DFT results

We ran r2SCAN on HSE06 geometries on the point defect Ca_Zr in monoclinic zirconia (P21/c, monoclinic) (charge -1, spin 1/2, about C1 symmetry, nucleus: O with 2 Zr at 2.12 to 2.22 Å and 1 Ca at 2.28 Å, with the most spin) (remark: this charge is never the stable one) and found that its quadrupole coupling eQVzz/h of ¹⁷O is -13.5 MHz and its net spin on the atom (in its Voronoi cell) is 0.759 electrons.
We ran r2SCAN on HSE06 geometries on the (Ti_Hf + F_O) complex in monoclinic hafnium oxide (P21/c, monoclinic) (charge 0, spin 1/2, on the O site with 3 Hf at a mean 2.08 Å, about C1 symmetry, nucleus: O with 1 Ti at 2.12 Å and 3 Hf at 2.12 to 2.22 Å, 2.12 Å from the atom with the most spin) and found that its quadrupole coupling eQVzz/h of ¹⁷O is -1.00 MHz and its net spin on the atom (in its Voronoi cell) is 0.010 electrons.
We ran r2SCAN on HSE06 geometries on the (La_Al + Ge_Al) complex in alpha-alumina (charge +2, spin 1/2, about C1 symmetry, nucleus: O with 4 Al at 1.86 to 1.98 Å, 2.57 Å from the atom with the most spin) and found that its quadrupole coupling eQVzz/h of ¹⁷O is 1.91 MHz and its net spin on the atom (in its Voronoi cell) is 0.037 electrons.